CsBr₂ (cesium bromide) [I4/mmm], (110) facet, 10.3 Å thick | r2SCAN | electron affinity (EA) 3.60 eV
Ag₄CuAl₃ intermetallic [P2/m], (110) facet, 4.9 Å thick | HSEsol | work function 4.50 eV